Calculated properties

When HfCl4 adsorbed on a full inhibitor layer of butyltrihydroxysilane (bound by Si(nBu)(OH)3 + OH* → SiC4H11O3* + H2O; 4.2 per nm²), less one molecule per cell, on amorphous HfO2 with 6.7 OH per nm² (1.19 nm² cell, gas at 10 Pa) is calculated with transition-state theory on r2SCAN+rVV10 (remark: not checked against measurements; one patch of a glass that a learned potential made; the reference layer relaxed to a lower form; with estimated vibrations), the log10 of the equilibrium fractional coverage by the intact molecule, ignoring reactions (250 °C) is 0.0.